Al on In's site next to Al on In's site in bixbyite In2O3 (Ia-3) (charge +1, spin 1/2, on the In site with 6 O at a mean 2.18 Å and the In site with 6 O at a mean 2.19 Å, about C1 symmetry, nucleus: In with 6 O at 2.17 to 2.22 Å, 3.88 Å from the atom with the most spin) was studied in r²SCAN on HSE06 geometries, where its e²Qq/h of ¹¹⁵In equals 165 MHz and its N↑ − N↓ in the atom's Voronoi cell equals 0.001 electrons.